Calculated properties

According to DFT (LDA), C substituting for N in Y3NO3 (space group R-3m) (1 in 4) has a net spin moment of the cell of 0.999 μB and a largest spin moment on one atom of 0.309 μB.

According to AM05+U, Fe substituting for Si (site 3 of 3) in SrSiO3 (space group P-1) (1 in 6) has a net spin moment of the cell of 4 μB and a largest spin moment on one atom of 3.627 μB.

At the LAK level, Hg_In in NaInSe2 (space group #166) (1-in-7 replacement) shows a net spin moment of the cell of 1 μB and a largest spin moment on one atom of 0.093 μB.

At the DD-PBE0 level, Te_I in Li2YO6I (space group #148) (1-in-4 replacement) shows a net spin moment of the cell of 1 μB and a largest spin moment on one atom of 0.163 μB.

At the DFT-PBEsol level, Rb substituting for Sr (8-fold site) in Sr2GeO4 (space group P21/c) (1 in 8) shows a net spin moment of the cell of 1 μB and a largest spin moment on one atom of 0.396 μB.

According to PBE0-1/3, C_N (next to 4 Al) in Ga4Al3N3P4 (space group #8) (1-in-9 replacement) (remark: doubtful: the cell isn't fully relaxed) has a net spin moment of the cell of 0.000 μB and a largest spin moment on one atom of 0.096 μB.

At the DFT (LDA) level, As_Si in Mg2SiO4 (space group #36) (1-in-6 replacement) shows a net spin moment of the cell of 0.961 μB and a largest spin moment on one atom of 0.256 μB.

At the HSEsol level, KAgOsCl6 (space group #1) shows a net spin moment of the cell of 6 μB and a largest spin moment on one atom of 1.349 μB.